DFT results

Formula	Case	Method	Remark	Result
H interstitial defect near the Al2SiO5–GaN(0001) interface	0.3 Å into the GaN from interface 2, the N face, (000-1), of GaN against Al2SiO5, bonded to 1 N at charge +1, bonded to 1 Si at charge -1	HSE06	one site in one model; this method missed its lab check	thermodynamic charge transition level ε(+1/-1) referenced to the GaN valence band maximum 3.09 eV; thermodynamic transition level (+1/-1), energy below the conduction band edge of GaN 0.12 eV; (+1/-1) charge transition level above the VBM of amorphous Al2SiO5 4.04 eV; (+1/-1) charge transition level below the CBM of amorphous Al2SiO5 1.68 eV
an N dangling bond (backed by three Ga) with added OH near the interface of Si3N4 on the polar faces of GaN	1.0 Å into the GaN from interface 2, the N face, (000-1), of GaN against Si3N4	HSE06	one site in one model; the glass itself may hold the carrier; a lower structure may be missing; a nearby site is lower; a lower state of another sort isn't counted; its depth differs with its charge; this method missed its lab check	thermodynamic charge transition level ε(+1/0) referenced to the GaN valence band maximum 0.40 eV
V_O–H pair near the SiO2/GaN heterointerface on the polar faces	1.4 Å into the amorphous SiO2 from interface 2, the N face, (000-1), of GaN against SiO2	TASK	one site in one model; a metastable level in HSE06; its depth differs with its charge; the same calculation in HSE06 missed its lab check	thermodynamic charge transition level ε(0/-1) referenced to the GaN valence band maximum 2.32 eV
N_O defect near the Al2O3-on-GaN(0001) interface	2.7 Å into the amorphous Al2O3 from interface 1, the Ga face, (0001), of GaN against Al2O3, at a site bonded to 3 Al	r2SCAN	one site in one model; the same calculation in HSE06 missed its lab check	thermodynamic charge transition level ε(0/-1) referenced to the GaN valence band maximum 0.96 eV
interstitial H near the interface of HfO2 on GaN(0001)	1.0 Å into the amorphous HfO2 from interface 1, the Ga face, (0001), of GaN against HfO2, bonded to 1 O at charge +1, bonded to 2 Hf at charge -1	HISS	one site in one model; one charge is only metastable; the H stays a proton, with its electrons on the stack's own atoms; the same calculation in HSE06 missed its lab check	thermodynamic charge transition level ε(+1/0) referenced to the GaN valence band maximum 4.37 eV
interstitial H atom near the interface of Al0.5Ga0.5N strained in-plane to GaN(0001)	5.1 Å into the GaN from interface 2, the N face, (000-1), of GaN against Al0.5Ga0.5N, bonded to 1 N at charge +1, bonded to 3 Ga at charge -1	HISS	one site in one model; its depth differs with its charge; the same calculation in HSE06 missed its lab check	thermodynamic charge transition level ε(+1/-1) referenced to the GaN valence band maximum 3.40 eV
a Ga vacancy near the interface of pseudomorphic Al0.25Ga0.75N on GaN(0001)	3.5 Å into the Al0.25Ga0.75N from interface 2, the N face, (000-1), of GaN against Al0.25Ga0.75N, at a site bonded to 4 N	HISS	one site in one model; a metastable level in HSE06; the defect moves or rebonds away from this site; includes a wider rearrangement of the stack; the same calculation in HSE06 missed its lab check	thermodynamic charge transition level ε(+3/+2) referenced to the GaN valence band maximum 1.27 eV